dolomite-type BaTi(BO3)2 (at 300 K) was studied in r²SCAN, where its 50% thermal conductivity accumulation frequency at 100 nm grain size equals 162 cm⁻¹ and its 90% thermal conductivity accumulation frequency at 100 nm grain size equals 378 cm⁻¹. Within r²SCAN + SOC, holes in the valence band of monoclinic ordered Mg0.5Cd0.5Te0.75Se0.25 [C2] is found to have a thermoelectric power (TEP) at 300 K with doping of 1e+18 per cubic centimetre of 490 uV/K, a thermoelectric power (TEP) at 300 K with doping of 1e+19 per cubic centimetre of 300 uV/K, a thermoelectric power (TEP) at 300 K with doping of 1e+20 per cubic centimetre of 146 uV/K and a thermoelectric power (TEP) at 300 K with doping of 1e+21 per cubic centimetre of 48 uV/K. Within r²SCAN+rVV10, Hg3BeSe4 [I-42m] is found to have an rms vibrational amplitude of mercury along a single axis at T = 0 K of 0.048 Å, an rms vibrational amplitude of beryllium along a single axis at T = 0 K of 0.072 Å and an rms vibrational amplitude of selenium along a single axis at T = 0 K of 0.045 Å. Within r²SCAN, trigonal SrRuOsO6 [P312] (at 600 K) is found to have a median mean free path of heat carriers of 10 nm, a thermal-conductivity-weighted median phonon group velocity of 2.2 km/s and a median relaxation time τ of the heat carriers of 4.7 ps. Within r²SCAN, In3AsO7 [C2221] is found to have a high-frequency dielectric constant of 4.41, an ionic dielectric constant of 20.4, an optical refractive index of 2.10, a Δn of 0.030, a reflectance R (hν < E_g) of 0.126 and an electronic polarizability of 15.9 Å³ per formula unit. Within r²SCAN, tetragonal TmBi2O4Br [P4/mmm] (at 600 K) is found to have a 50% thermal conductivity accumulation frequency at 100 nm grain size of 62 cm⁻¹ and a 90% thermal conductivity accumulation frequency at 100 nm grain size of 335 cm⁻¹. tetragonal Zr2Pt2AlBi [I-42d] was studied in r²SCAN, where its maximum phonon frequency equals 301 cm⁻¹, its first moment of the normalized phonon density of states equals 161 cm⁻¹, its θ_D (from mean phonon frequency) equals 310 K, its maximum phonon gap width Δω_max equals 43 cm⁻¹, its E_ZPE equals 30.0 meV per atom and its isochoric specific heat capacity (298 K) equals 0.175 J g⁻¹ K⁻¹. The Ni 2p core level of Ni2NbAl [Fm-3m] (reference: NiAl, in space group 221) was studied in r²SCAN, where its binding energy E_B (E_F = 0) equals 852.62 eV, its BE shift equals -0.18 eV, its initial-state BE shift equals 0.02 eV and its core-hole screening contribution to the binding energy shift equals -0.20 eV. Holes in the valence band of monoclinic Cu2HgSnTeS3 [Cm] was studied in r²SCAN + SOC (remark: The undoped crystal's own electrons and holes change the coefficient by 10 μV/K or more up to 10¹⁹ per cm³ at 300 K, up to 10²⁰ at 600 K and up to 10²⁰ at 900 K, and the second set's often at heavier doping and lower temperature too. Those values, of which some even have their sign reversed, hang on the gap, and on giving electrons and holes the same relaxation time. r2SCAN usually makes a gap too narrow. HSE06 gives these bands a gap of 0.51 eV), where its thermoelectric power (TEP) at 600 K with doping of 1e+18 per cubic centimetre equals -61 uV/K, its thermoelectric power (TEP) at 600 K with doping of 1e+19 per cubic centimetre equals -9 uV/K, its thermoelectric power (TEP) at 600 K with doping of 1e+20 per cubic centimetre equals 210 uV/K and its thermoelectric power (TEP) at 600 K with doping of 1e+21 per cubic centimetre equals 123 uV/K. trigonal ordered Ge0.25Si0.75O2 [P3221] (at 300 K) was studied in r²SCAN, where its lattice heat conductivity equals 4.5 W/(m K), its lattice thermal conductivity κ_l in the absence of isotopic disorder equals 4.5 W/(m K), its lattice thermal conductivity of a polycrystal with 100 nm grains equals 3.1 W/(m K), its phonon thermal diffusivity D_ph equals 2.3 mm²/s, its volumetric heat capacity at constant volume equals 1.99 MJ/(m³ K) and its heat-capacity-weighted anharmonic linewidth (% of frequency) equals 1.7. Within r²SCAN, orthorhombic YMoN3 [Cmcm] (at 300 K) is found to have a lattice heat conductivity of 14 W/(m K), a lattice thermal conductivity κ_l in the absence of isotopic disorder of 14 W/(m K), a lattice thermal conductivity of a polycrystal with 100 nm grains of 8.5 W/(m K), a phonon thermal diffusivity D_ph of 6.2 mm²/s, a volumetric heat capacity at constant volume of 2.26 MJ/(m³ K) and a heat-capacity-weighted anharmonic linewidth (% of frequency) of 1.4. trigonal SbB2O4F [P32] (at 300 K) was studied in r²SCAN, where its phonon thermal conductivity along the a axis equals 2.1 W/(m K), its b-axis lattice thermal conductivity equals 2.1 W/(m K) and its LTC along the c-axis equals 4.0 W/(m K). Within r²SCAN, trigonal LaAlMoO6 [P312] is found to have an electron Fröhlich parameter α_e of 3.65, a conduction-band polaron binding energy of 232 meV, an electron polaron mass of 3.1 m0, a hole Fröhlich coupling constant of 4.73, a hole polaron stabilization energy of 312 meV and an average ħω_LO of 61 meV. cubic Ag2Mg2F7 [Fd-3m] was studied in r²SCAN, where its magnetic moment per atom equals 0.09 μ_B/atom. Within r²SCAN, Ti2Pt2InSb [I-42d] (remark: signs depend on the cell's orientation) is found to have an electro-optical coefficient r41 of 1.25 pm/V and an electro-optical coefficient r63 of 1.23 pm/V. Within r²SCAN+U, triclinic Ba2Fe3O8 [P-1] (remark: without LO-TO splitting) is found to have a highest Γ-point phonon frequency of 664 cm⁻¹.